Ca2Hf2ZrC3O2 (No. 139) was studied in DFT-r2SCAN, where its shear modulus equals 133 GPa and its tensile modulus equals 319 GPa. NaPtRhO4 (No. 62) was studied in DFT-r2SCAN, where its shear modulus equals 75 GPa and its tensile modulus equals 195 GPa. Within r2SCAN+rVV10, Tb2NBr3 (No. 12) is found to have a shear modulus of 18 GPa and a tensile modulus of 44 GPa. Within DFT-r2SCAN, MnCoB2 (No. 38) is found to have a shear modulus of 164 GPa and a tensile modulus of 400 GPa. Within DFT-r2SCAN, Mn2Ir3Pd2 (I4/mmm) is found to have a shear modulus of 113 GPa and a tensile modulus of 288 GPa. Hf4TaC5 (No. 166) was studied in DFT-PBEsol, where its shear modulus equals 205 GPa and its tensile modulus equals 490 GPa. Hf3Al (No. 139) was studied in DFT-r2SCAN, where its shear modulus equals 62.1 GPa and its tensile modulus equals 157 GPa. Ru7Nb3O20 (No. 11) was studied in DFT-r2SCAN, where its shear modulus equals 95 GPa and its tensile modulus equals 251 GPa. Within r2SCAN+rVV10, Li2CaSiS4 (No. 121) is found to have a shear modulus of 26 GPa and a tensile modulus of 67 GPa. Within DFT-r2SCAN, Sn9Sb6OSe2 (P1) is found to have a shear modulus of 12 GPa and a tensile modulus of 32 GPa. Co2Zn2N (No. 123) was studied in DFT-r2SCAN, where its shear modulus equals 62 GPa and its tensile modulus equals 165 GPa. MgHfZr2N4 (No. 123) was studied in DFT-r2SCAN, where its shear modulus equals 181 GPa and its tensile modulus equals 438 GPa. Within r2SCAN+D4, tantalum diselenide (No. 12) is found to have a shear modulus of 27 GPa and a tensile modulus of 66 GPa. CsTaO3 (C2/m) was studied in r2SCAN+rVV10, where its shear modulus equals 28 GPa and its tensile modulus equals 74 GPa. Within DFT-r2SCAN, Lu7GeNb7WO32 (No. 1) is found to have a shear modulus of 61 GPa and a tensile modulus of 160 GPa. Within DFT-r2SCAN, NaGdCd10O8S4 (P1) is found to have a shear modulus of 11 GPa and a tensile modulus of 31 GPa.